First-principles data

## B solute atom at the Σ3 (112) symmetric tilt grain boundary about [1-10] in fcc Rh, one solute atom per 0.71 nm²
PBEsol results
remark: the same calculation in r2SCAN missed its lab check
ΔE$_{seg}$ for the lowest-energy segregation site, bulk Rh interstitial reference (negative = attractive): -1.25 eV